α-cristobalite SiO2(101) with 4.9 single silanols per nm², surface O atom (bonded to Si, and to Hf of the adsorbate; 0.3 Å below the adsorbate-free surface's top heavy atom) beside the adsorbed product of the step O-HfCl2(OH)* + H2O → O-HfCl(OH)2* + HCl (earlier: HfCl4 binds at O-H and loses Cl as HCl, then H2O replaces the grafted group's Cl with OH, releasing HCl), coverage 0.61 per nm² by HSE06 ΔSCF on r2SCAN+rVV10 geometries (remark: its lab check passed, but had no case like this; the product may have lower forms) -> O 1s XPS binding energy referred to the vacuum level of the surface before adsorption and calibrated to a single measured peak 537.28 eV, XPS chemical shift of O 1s from the substrate component -0.67 eV
clean (0001)-oriented α-Al2O3 surface, surface O atom (bonded to 3 Al, and to Zr of the adsorbate; level with the adsorbate-free surface's top heavy atom) beside intact adsorbed ZrCp(NMe2)3, coverage 0.73 per nm² by r2SCAN ΔSCF on r2SCAN+rVV10 geometries (remark: its lab check passed, but had no case like this; partly dissociated, with a bond stretched by over 18%; at best metastable, as a reacted form is lower) -> O 1s XPS binding energy referred to the vacuum level of the surface before adsorption and calibrated to a single measured peak 536.05 eV, XPS chemical shift of O 1s from the substrate component 0.72 eV, initial-state contribution to the substrate-referenced oxygen 1s binding-energy shift 0.96 eV, O 1s final-state shift vs. the substrate line -0.24 eV
amorphous HfO2 with a surface OH density of 6.7 nm⁻², surface O atom (bonded to 3 Hf, and to Al of the adsorbate; 2.9 Å below the adsorbate-free surface's top heavy atom) beside intact adsorbed AlMe2(OiPr), coverage 0.84 per nm² by HSE06 ΔSCF on r2SCAN+rVV10 geometries (remark: its lab check passed, but had no case like this; one small patch, and a learned potential made the glass) -> O 1s XPS binding energy referred to the vacuum level of the surface before adsorption and calibrated to a single measured peak 535.23 eV, XPS chemical shift of O 1s from the substrate component 0.88 eV